the reaction Ru(C6H6)(chd)* → Ru(cyclo[CH2CHCHCHCHCH])(C6H6)* + H* on Ru(10-11), chd: 1,3-cyclohexadiene
functional: optB88-vdW//rev-vdW-DF2
remark: the same calculation in rev-vdW-DF2 missed its lab check
barrier height from the adsorbed reactant to the transition state: 0.89 eV
transition-state energy relative to the gas-phase reactant: -0.99 eV

bare (001) surface of monoclinic WO3, reaction H2O → OH* + H* (dissociative adsorption), cell cross-section 1.08 nm² parallel to the surface
functional: r2SCAN+rVV10
d(H–O) at the TS (bond formed): 1.08 Å
d(O–W) at the TS (bond formed): 2.07 Å
R(H-O) in the transition-state geometry, bond broken: 1.42 Å
lower bound on the imaginary frequency of the transition state: 384 1/cm

gaseous SiH3(SMe), name: (methanethiolato)silane
functional: binary-encounter-Bethe (BEB) theory on G0W0 levels//ωB97X-D3(BJ)
remark: not checked against measurements
Maxwellian electron-impact ionization rate coefficient at T_e = 2 eV: 3.6e-16 m³/s
Maxwellian electron-impact ionization rate coefficient at T_e = 3 eV: 2.9e-15 m³/s
Maxwellian electron-impact ionization rate coefficient at T_e = 5 eV: 1.8e-14 m³/s
Maxwellian electron-impact ionization rate coefficient at T_e = 10 eV: 9e-14 m³/s

intact Si–N bond close to the Si3N4/polar-face Al0.25Ga0.75N interface, 1.1 Å into the amorphous Si3N4 from interface 2, the N face, (000-1), of Al0.25Ga0.75N against Si3N4, total charge 0, reaction: Si-N + H2O → Si-OH + H-N
functional: RPBE
remark: one path at one site in one model; the bonds that change differ from those named; an end point may not be fully relaxed; may include a change elsewhere in the stack; more than one step, with one saddle converged; not checked against measurements
forward barrier height: 2.00 eV

aqueous cleavage of the Si-O bond of Si(OH)2-O in the ring Si(OH)2O(SiH2O)4 (a cluster model of SiO2) by HF2⁻ with NH4⁺, microsolvated by 3 additional H2O, c(preassociated etchant) = 1 mol/L, associative path
functional: PBE0-D3(BJ)/SMD//B3LYP-D4
remark: this method missed its lab check; in ωB97M-V/SMD it lies below a neighboring minimum, so is no barrier from that side
relative free energy of the second transition structure (H transfer) at 25 °C, with the sum of the isolated reactants set to zero: 34.7 kJ/mol

Al(Me-amd)(C2H5)* → Al(Me-amd)* + C2H5* on the Al/Ru-terminated RuAl(110) surface, Me-amd: N,N'-dimethylacetamidinate
functional: RPBE//rev-vdW-DF2
remark: this method puts whole depositions too far uphill
surface reaction energy ΔE, each adsorbate in its own cell: -0.46 eV

molybdenum phosphide (MoP) in #187, vacancy-assisted Os migration, replacing phosphorus, with a phosphorus-site vacancy as its partner
functional: optB86b-vdW on r2SCAN geometries
remark: the same calculation in r2SCAN missed its lab check; an upper bound
E_a for diffusion at constant c_v: 1.30 eV

β-Si3N4(0001) with 6.0 NH2 and 6.0 NH per nm², band of the antisymmetric Si-N stretch of N bonded to Hf and three Si (mixed with the skeletal bend at Si bonded to four N; the higher in wavenumber of 2 such; 4 modes per cell) at the reacting site after the step N-Hf(NH2)(NMe2)2* + NH3 → N-Hf(NH2)2(NMe2)* + HNMe2 (earlier: Hf(NMe2)4 binds at N-H and loses NMe2 as HNMe2, then NH3 replaces the grafted group's NMe2 with NH2, releasing HNMe2), 1.5 nm² cell
functional: r2SCAN+rVV10
remark: not checked against measurements; the product may have lower forms
out-of-plane IR intensity per cell: 170 km/mol